## CF₂ on Pt(111) precovered with 0.25 ML O in fcc sites, (2×2) cell, coverage 0.94 per nm², intact
vdW-DF2 results
remark: at best metastable, as a reacted form is lower in r2SCAN+rVV10; a bond of the surface opens
shortest bond from adsorbate C to surface O: 1.30 Å